monoclinic InGaAl2N4(010) slab (#12), 6.0 Å thin film | HISS | calculated Eg^dir 1.153 eV
RbAlPH (P63mc), (11-20) surface, 9.9 Å film | HSE03 | calculated Eg^dir 2.191 eV
Sc3AlN4 (Pmmn), (001) surface, 12.3 Å film | HSE03 | calculated Eg^dir 1.426 eV
tetragonal K2NaNbO4(100) slab (#82), 8.6 Å thin film | hybrid DFT (HSE06) | calculated Eg^dir 4.680 eV
orthorhombic Mg2ZnS2Se (#36) | HISS | calculated Eg^dir 4.285 eV | mh* (harmonic average over directions) 0.653 mₑ
monoclinic In4AlP2Sb3(100) slab (#5), 19.5 Å thin film | HSE12s+SOC | calculated Eg^dir 1.326 eV
LiAg3Cl4 (I-42m), (100) surface, 14.5 Å film | HISS+SOC | calculated Eg^dir 3.932 eV
Pt3SeS5 (Cm) | HSE06+D3 | calculated Eg^dir 1.552 eV | mh* (harmonic average over directions) 1.061 mₑ
InGa4AsSb4 (R3m), (11-20) surface, 4.3 Å film | BEEF-vdW | calculated Eg^dir 1.405 eV
orthorhombic SbAsTe3 (#62), 2D slab, 3-layer | DFT (LDA) | calculated Eg^dir 0.639 eV
monoclinic SrTaF7 (#11) | hybrid DFT (HSE06) | calculated Eg^dir 8.042 eV
cubic Li2O(311) slab (#225), 9.7 Å thin film | DFT (r2SCAN) | calculated Eg^dir 3.214 eV
BaCuSb (P63/mmc), (11-20) surface, 6.8 Å film | N12-SX | calculated Eg^dir 1.060 eV
tetragonal LaAgOSe(100) slab (#129), 10.2 Å thin film | HISS | calculated Eg^dir 1.908 eV
MgGaAs (C2), (100) surface, 14.8 Å film | hybrid DFT (HSE06) | calculated Eg^dir 0.590 eV
monoclinic ordered AlP0.4As0.6(100) slab (#5), 17.7 Å thin film | vdW-DF-cx | calculated Eg^dir 0.694 eV
monoclinic ordered Hg0.6Zn0.4Te(100) slab (#5), 5.0 Å thin film | hybrid DFT (HSE06) | calculated Eg^dir 2.643 eV
orthorhombic SrY2Te4(110) slab (#63), 8.3 Å thin film | HSE12 | calculated Eg^dir 2.778 eV
LiSn3BiTe5, (11-20) film, about 9 Å thick (on the ordered crystal's own axes) | hybrid DFT (HSE06) | calculated Eg^dir 0.983 eV
orthorhombic MgHg2S3(100) slab (#36), 18.4 Å thin film | HSE12 | calculated Eg^dir 2.422 eV
rhombohedral Na2Li2CaBi2(11-20) slab (#166), 9.9 Å thin film | DFT (PBEsol) | calculated Eg^dir 0.526 eV
monoclinic CaLaCuTe3(010) slab (#11), 8.6 Å thin film | HSEsol | calculated Eg^dir 2.034 eV
MgIn2Po4 (I-42m), (101) surface, 5.7 Å film | DFT (LDA) | calculated Eg^dir 1.270 eV
rhombohedral KPF6(11-20) slab (#148), 7.3 Å thin film | hybrid DFT (HSE06) | calculated Eg^dir 9.625 eV
YAgS2 (C2/m), (100) surface, 13.0 Å film | hybrid DFT (HSE06) | calculated Eg^dir 3.061 eV
tetragonal Cs5AgBr4(110) slab (#139), 10.8 Å thin film | hybrid DFT (HSE06) | calculated Eg^dir 2.306 eV
cubic Cs2SeCl6(110) slab (#225), 10.9 Å thin film | hybrid DFT (HSE06) | calculated Eg^dir 3.600 eV
monoclinic PbCd2Se3 (#15) | HSE12 | calculated Eg^dir 1.576 eV
monoclinic ZrPtSe2Te2 (#8), 2D slab, 2-layer | r2SCAN+D3(BJ) | calculated Eg^dir 0.530 eV
trigonal InGaSeTe (#156), 2D slab, 2-layer | DFT (LDA) (remark: doubtful: the gap is so narrow that the bands may be crossed or inverted) | calculated Eg^dir 0.129 eV
monoclinic Tl5F3Br2 (#12) | HSE03+SOC | calculated Eg^dir 2.667 eV
monoclinic ZnSnAsSb(010) slab (#9), 4.3 Å thin film | DFT (LDA) | calculated Eg^dir 0.956 eV